DFT results

formula; symmetry; method; formation energy [eV/atom]
TiWRuIr; P4mm; DFT (PBEsol); -0.2
AlGeNa; #129; WC; -0.2